Calculated properties

1. Ir3Fe3Cu2 (Cmmm, no. 65), -1.2% biaxial strain in the (001) plane: HSE06 (remark: doubtful) volume 13.0 Å³ per atom